First-principles data

Compound & Symmetry & Case & Theory & Remark & Surface energy γ [J/m2] \\
\hline
CuAu$_5$Sn$_4$ & I4, No. 79 & (110) facet, film thickness 17.8 Å & N12 & doubtful: it includes the strain energy of another functional's geometry & 0.46 \\
Ag$_4$Al & I4/m, No. 87 & (110) facet, film thickness 13.5 Å & HISS & doubtful: it includes the strain energy of another functional's geometry & 1.08 \\
Ti$_3$Nb$_2$C$_2$N$_3$ & I4/mmm, No. 139 & (110) facet, film thickness 8.6 Å & HSE12s & doubtful: it includes the strain energy of another functional's geometry & 1.54 \\
TlCrOsO6 & P312 & (11-20) surface, 5.1 Å film & HSE06 & doubtful: it includes the strain energy of another functional's geometry & -0.29 \\